DFT results

An Au(Ge) center in alpha-quartz GeO2 (P3121) was studied in hybrid DFT (HSE06) (remark: not converged with the cell's size; spin-orbit coupling matters here, and is left out; less sure for a partly filled d or f shell; a charge may not be stable; the host's gap may be too narrow), where its trap level E_t − E_v (+2/+1) equals 1.65 eV and its trap depth E_c − E_t (+2/+1) equals 3.93 eV.

wurtzite ZnO:Zr with 2.08% cation-site substitution and 2.08% of cation sites vacant for charge compensation (stress-free, one quasi-random Zn46ZrO48 cell, single domain) was studied in DFT (PBEsol) (remark: the same calculation in r2SCAN+rVV10 missed its lab check), where its d33 equals 13.5 pm/V, its d31 equals -6.4 pm/V, its d15 equals -12.8 pm/V and its substrate-clamped piezoelectric response d33,f along c equals 6.90 pm/V.

Within DD-r2SCAN, Cu on Hf's site in HfSiO4 (I41/amd) (net spin 1 μB at charge -2 and 0 μB at charge -3) is found to have a ΔQ (-2/-3) of 2.29 amu^½ Å and a maximum displacement of any atom between the q = -2 and q = -3 geometries of 0.14 Å.

the aqueous cleavage of the In-Sb bond of InCl2(H2O)-SbH2 (a cluster model of InSb) by HBr (3 further explicit waters, etchant at 1 mol/L, its parts already together, a path on which the metal first binds the new group) was studied in ωB97M-V/SMD//B3LYP-D4 (remark: this method missed its lab check; includes the metal's uptake of water; the metal may hold too few waters), where its electronic energy of the indium–antimony bond cleavage transition state (TS3) referenced to the infinitely separated reactants equals -35.7 kJ/mol.

A Mn(Ti) center in antiferrodistortive SrTiO3 (net spin 3 μB at charge 0 and 4 μB at charge -1) was studied in DD-r2SCAN (remark: depends on the cell's size; may include a distortion of the host itself; such values missed their lab check), where its luminescence band width at 0 K for capture of a hole by the defect with charge -1 equals 0.56 eV.

the saddle-point configuration for an inward O hop at the Ir(100) surface (1.7 O atoms/nm², between its most stable site up to 2.15 Å deep and that 2.15 to 4.3 Å deep) was studied in rev-vdW-DF2 (remark: the real surface reconstructs, unlike this one; the saddle leads to a state with a displaced host atom), where its O local-mode frequency, lower of two normal to the migration path, host frozen equals 389 cm-1 and its ν_⊥(O) (higher of two modes perpendicular to the path, fixed host) equals 521 cm-1.

A Zn atom (bonded to 5 O; to 4 O without the defect; 2.50 Å from the defect) at interstitial H (charge -1; as a hydroxyl; nearest metals Zn at 2.5 Å, In at 2.7 Å, In at 2.8 Å, In at 3.0 Å and Zn at 3.1 Å) in amorphous oxide with a metal composition of In:Ga:Zn = 2:1:2 was studied in HSE06 on r2SCAN geometries (remark: such values missed their lab check; a learned potential made the glass; metals trap two of the electrons, and in HSE06 such forms are almost never as stable as charge +1; includes a lasting rearrangement of the glass), where its electric quadrupole interaction constant C_Q(⁶⁷Zn) equals -17.9 MHz.

The V(Ga)–Al(Ga) pair in InGaZnO4 (P2/m) (with its cations ordered, net spin 1 μB at charge 0 and 0 μB at charge -1) was studied in hybrid DFT (HSE06) (remark: one charge is never the lowest (negative U); the carrier changes its orbital on the way; such barriers missed their lab check, and real ones can be far lower), where its classical barrier for electron capture at charge state 0 (configuration-coordinate diagram) equals 0.03 eV, its activation barrier for capture of an electron at charge 0, Marcus model equals 0.02 eV and its hole capture barrier from Marcus theory (initial charge state -1) equals 0.02 eV.

Within hybrid DFT (HSE06), a Si atom (bonded to 1 O at 1.64 Å and 2 Si at 2.33 to 2.34 Å; 0.0 Å from the defect's centre; 0.5 Å into the Si from the Si/SiO2 interface at the channel's lower face) at a Si dangling bond (backed by two Si and one O) (charge 0; spin moment 1 μB; 0.5 Å into the Si from the Si/SiO2 interface at the channel's lower face) in a stack of Hf0.5Zr0.5O2/SiO2 (IL)/Si(001) (remark: one small model of the interface) is found to have a ground-state IAO charge of Si of 0.53 e.

Within LAK on r2SCAN geometries, an In atom (with a share of the trapped electrons; neighbours O at 2.11, 2.17 and 2.20 Å; nearest metal In at 2.98 Å; 2.42 Å from the defect) at interstitial H (charge -1; as a hydroxyl; nearest metals Zn at 2.2 Å, In at 2.4 Å, In at 2.6 Å, In at 2.8 Å and Ga at 3.3 Å) in amorphous oxide with a metal composition of In:Ga:Zn = 2:3:1 (remark: such values missed their lab check, which had only other elements; a learned potential made the glass; metals trap two of the electrons, and in HSE06 such forms are almost never as stable as charge +1) is found to have a C_Q (e²qQ/h) of ¹¹⁵In of -364 MHz and a quadrupolar asymmetry parameter η_Q of 0.27.

An O atom (bonded to 1 Ga and 3 Zn; to 1 Ga and 2 Zn without the defect; 2.96 Å from the defect) at interstitial H (charge -1; as H on metal; nearest metals Zn at 1.6 Å, Zn at 1.7 Å, Zn at 2.9 Å, Zn at 3.1 Å and Ga at 3.2 Å) in amorphous GaZnO_x (Ga/Zn = 1/2) was studied in LAK on r2SCAN geometries (remark: such values missed their lab check; a learned potential made the glass; usually not the lowest form at this charge), where its C_Q(¹⁷O) equals -3.65 MHz.

the reaction SiH2I2* → SiHI2* + H* on Ru/Si-terminated CsCl-type RuSi(110) precovered with 2.1 tmm per nm² (0.97 nm² cell, tmm: trimethylenemethane) was studied in rev-vdW-DF2 (remark: this method missed its lab check on clean surfaces' barriers; the surface itself rearranges; the layer rearranges into a higher form than its reference, and a lower one may exist; the barrier may be too low, as DFT didn't follow the whole path; the clean surface's value is doubtful), where its transition-state energy relative to that on the clean surface, both referenced to the gas phase equals 0.38 eV.

V-O bond breaking by HF(aq) plus H3O⁺(aq) in V2O5 modeled as a VO(OH)2-OVO(OH)2 cluster (3 further explicit waters, etchant at 1 mol/L, its parts already together, a path on which the metal first binds the new group) was studied in ωB97M-V/SMD//B3LYP-D4 (remark: this method missed its lab check; no saddle was found, so a constrained structure stands in for it; a structure keeps a stray imaginary mode; includes the metal's uptake of water; the metal may hold too few waters; forms with a further bridge, which can be much lower, were left out), where its Gibbs energy at 25 °C of the second transition state, where the vanadium–oxygen bond breaks, referenced to infinitely separated reactants equals 27.1 kJ/mol.

the reaction Zr(MeCp)2(CH3)* → Zr(MeCp)2* + CH3* on Al-terminated D023-ZrAl3(110) was studied in harmonic transition-state theory on r2SCAN+rVV10//rev-vdW-DF2 (remark: the same calculation in rev-vdW-DF2 missed its lab check on barriers), where its log₁₀ of the forward rate constant k_f (s⁻¹) at 200 °C equals 5.4, its log₁₀ of the forward rate constant k_f (s⁻¹) at 300 °C equals 6.7, its log₁₀ of the forward rate constant k_f (s⁻¹) at 400 °C equals 7.6 and its log10 k_b (s⁻¹ per site, unit coverages) at 300 °C equals 4.0.

Within RPBE on r2SCAN geometries, Mo in solid solution in IrO2 (P42/mnm) (rich limits set by the pure elements or spontaneous vacancies, ignoring other compounds) (remark: not checked against measurements) is found to have a Q_int (equilibrium, Ir-rich, from the most stable site) of 6.02 eV and a Q_int (equilibrium, O-rich, from the most stable site) of 7.85 eV.

An O atom (bonded to 3 In and 1 Zn; to 3 In without the defect; 3.24 Å from the defect) at an O vacancy (charge 0; the missing O was bonded to 1 In and 2 Ga; nearest metals Ga at 1.6 Å, Ga at 1.6 Å, In at 2.9 Å, Ga at 3.1 Å and Zn at 3.1 Å) in amorphous oxide with a metal composition of In:Ga:Zn = 1:2:1 was studied in DFT (r2SCAN) (remark: such values missed their lab check; a learned potential made the glass; the sign means little, as η is near 1), where its C_Q(¹⁷O) equals -3.13 MHz and its quadrupolar asymmetry parameter η_Q equals 0.93.